First-principles data

According to HSE06 hybrid DFT, HfMoS3Te (space group #156) ((0001) biaxial strain, ε = +0.8%) has an electronic density of states near the Fermi level (within about 0.2 eV) of 0.234 states/eV per atom.
At the DFT (PBEsol) level, In2Ga4PAs5 (space group #156) shows an enthalpy of formation of -0.25 eV/atom.
According to DFT (PBEsol), Ga4S4TeSe (space group Imm2) has a mean electronic dielectric constant ε_∞ of 6.168, a directionally averaged lattice thermal conductivity κ_L at 300 K of 2.720 W/(m·K), a directionally averaged lattice thermal conductivity at 300 K without isotope scattering of 2.751 W/(m·K) and a n_∞ (orientational average) of 2.483.
According to HSE06 hybrid DFT, Rh5Cd (space group #123) (ε_[110] = +1.2%, uniaxial) has a calculated band gap E_g of 0.00 eV.
At the HSE06 hybrid DFT level, VRuCuZn (space group #216) shows a net magnetization of 0.47 μ_B/atom.
At the r2SCAN meta-GGA level, Zr4AgGa (space group #97) shows an a of 6.942 Å, a lattice constant c of 5.174 Å, a volumetric mass density of 7.225 g/cm^3, a mean distance to the closest neighbouring atom of 2.821 Å, a d_min(Ag–first shell) of 2.587 Å and a distance from silver to the furthest atom in its first coordination sphere of 2.938 Å.
At the HSE06+D3(BJ) level, AsP (space group #164) (at p = 4 GPa) (remark: without LO-TO splitting) shows a maximum zone-center phonon frequency (no LO-TO splitting) of 449 cm-1.
At the r²SCAN-L level, Hf2ZnNi3Al2 (space group #115) shows an electronic density of states near the Fermi level (within about 0.2 eV) of 0.475 states/eV per atom.
At the HSE06 hybrid DFT level, spinel Ge3N4 (at p = 5 GPa) shows a calculated direct band gap of 3.575 eV.
According to r²SCAN+D3(BJ), In3Ga3Se2STe3 (space group #1) has a m_e* of 0.23 m₀.
According to TM, IrRh (space group #166) has a volume per atom of 13.9 Å^3/atom.
At the DFT (PBEsol) level, In2AlNSb2 (space group #156) (at p = 2 GPa) shows a volume per atom of 24.7 Å^3/atom.
According to PBEsol+DMFT, TiWC (space group Pmn21) has a highest long-lived on-site d-electron moment in the paramagnetic (PM) phase of 0.045 μ_B, a max. d-shell μ_inst of 1.558 μ_B and a quasiparticle mass renormalisation of 1.057.
At the TASK level, BaZnPH (space group #156) shows a calculated band gap E_g of 2.27 eV.
According to rVV10, MgMoSe4 (space group #15) ((010) biaxial strain, ε = -1.5%) has a volume per atom of 24.8 Å^3/atom.
At the r2SCAN meta-GGA level, TaNi2Si2 (space group #139) shows a lowest Γ-point phonon frequency excluding acoustic modes (imaginary reported as negative) of 134.8 cm-1.